| formula | space group | functional | remark | enthalpy of formation [eV per atom] | lab value |
|---|---|---|---|---|---|
| SrMgSnZrO$_{6}$ | I-4 | r2SCAN meta-GGA | - | -2.83 | - |
| B27 titanium monosilicide | - | PET-OMat-S (machine-learned potential) | - | -0.77 | formation enthalpy -164.6 kJ/mol (298 K) |
| VSSe | P3m1 | SevenNet-l3i5 (machine-learned potential) | doubtful: it includes the strain energy of another functional's geometry | -0.73 | - |
| GaAlAsP | I212121 | DFT (PBE) | - | -0.47 | - |